Calculations on a Ru atom (in C8H10O2Ru; bonded to 6 C, and to 2 Al of the surface) of reacted tricarbonyl(2,3-dimethylbutadiene)ruthenium (split into C8H10O2Ru (on Al and Ru) and CO (on Ru)) on bare RuAl (110) substrate (coverage 1.00 × 10¹⁴ cm⁻²) with r2SCAN ΔSCF on r2SCAN+rVV10 geometries (remark: its lab check passed, but had no case like this; other products may be lower; less sure for a transition metal in a compound) yield a Ru 3d5/2 binding energy shift relative to the substrate peak of 1.12 eV, an initial-state contribution to the Ru 3d5/2 core-level shift relative to the substrate peak of 0.90 eV and a relaxation contribution to the Ru 3d5/2 chemical shift with respect to the substrate peak of 0.22 eV. With RPBE ΔSCF on r2SCAN+rVV10 geometries, we obtain for a Ru atom (bonded to 10 C) of intact adsorbed (2,4-dimethylpentadienyl)(ethylcyclopentadienyl)ruthenium on Ru(0001) with a quarter monolayer of atomic oxygen adsorbed at hcp hollows in a (2×2) arrangement (coverage 0.99 × 10¹⁴ cm⁻²) (remark: not checked against measurements; less sure for a transition metal in a compound) a core-level Ru 3d5/2 binding-energy shift (relative to Ru bonded to 10 C in gaseous Ru(EtCp)(dmpd), after adding the adsorbate-free surface's work function) of 0.08 eV.